{"formula": "ScZr3C4", "sg": "Pm-3m", "xc": "phonons alone in r2SCAN, at 300 K", "mean free path of conduction electrons at room temperature with the r2SCAN meta-GGA [nm]": 16.9}
{"formula": "ScCuAl4", "sg": "P4/mmm", "xc": "phonons alone in r2SCAN, at 300 K", "mean free path of conduction electrons at room temperature with the r2SCAN meta-GGA [nm]": 17.9}